Computed values

CuTi₆Ge [Pm3̄] was studied in DFT (r2SCAN), where its formation energy per atom equals -0.26 eV/atom.
Within DFT (r2SCAN), VPbS₂ [P6₃/mmc] is found to have a formation energy per atom of -0.88 eV/atom.
Within r2SCAN+rVV10, MoVKO₆ [Cm] is found to have a formation energy per atom of -2.36 eV/atom.
MoTaSe [P4/nmm] was studied in r2SCAN+D4, where its formation energy per atom equals -0.40 eV/atom.
Within r2SCAN+rVV10, SnCsF₃ [R3m] is found to have a formation energy per atom of -2.70 eV/atom.
Within DFT (r2SCAN), BePbF₄ [I4₁/a] is found to have a formation energy per atom of -3.05 eV/atom.
Within DFT (r2SCAN), Na₂S₂O₈ [P1̄] is found to have a formation energy per atom of -1.53 eV/atom.
Within DFT (r2SCAN), TlAu₃Ge [P4mm] is found to have a formation energy per atom of 0.00 eV/atom.
Within DFT (r2SCAN), Zr₅Ge₃ [P6₃/mcm] is found to have a formation energy per atom of -0.87 eV/atom.
K₃LuB₂O₆ [P3̄m1] was studied in DFT (r2SCAN), where its formation energy per atom equals -2.69 eV/atom.
ZrSbAs [P4/nmm] was studied in DFT (r2SCAN), where its formation energy per atom equals -0.63 eV/atom.
Within r2SCAN+rVV10, ZnAgCsTe₂ [I4̄m2] is found to have a formation energy per atom of -0.67 eV/atom.
AlZnLi₄ [P3m1] was studied in DFT (r2SCAN), where its formation energy per atom equals -0.15 eV/atom.
WRb₂O₄ [Cmcm] was studied in DFT (r2SCAN), where its formation energy per atom equals -2.35 eV/atom.
Within r2SCAN+rVV10, Bi₃ZnTi₃Li₂ [P6₃/mcm] is found to have a formation energy per atom of -0.29 eV/atom.
Bi₃Ba [Pm3̄m] was studied in r2SCAN+rVV10, where its formation energy per atom equals -0.56 eV/atom.
Ru3IrAs12 [R-3] was studied in DFT (r2SCAN), where its formation energy per atom equals -0.29 eV/atom.
RbIn4BrCl4 [P4] was studied in r2SCAN+rVV10, where its formation energy per atom equals -1.17 eV/atom.
CaBi2O4 [I4/mmm] was studied in DFT (r2SCAN), where its formation energy per atom equals -1.82 eV/atom.
TiCs₂O₂F₂ [Cm] was studied in r2SCAN+rVV10, where its formation energy per atom equals -3.04 eV/atom.
CaKP [P6₃/mmc] was studied in r2SCAN+rVV10, where its formation energy per atom equals -0.88 eV/atom.
Si₆ICl₂ [C2/m] was studied in r2SCAN+rVV10, where its formation energy per atom equals -0.41 eV/atom.
Sr₂K₃As₃ [I4̄2m] was studied in r2SCAN+rVV10, where its formation energy per atom equals -0.84 eV/atom.
Within r2SCAN+rVV10, Pt₂SrBaP₂ [P3̄m1] is found to have a formation energy per atom of -1.20 eV/atom.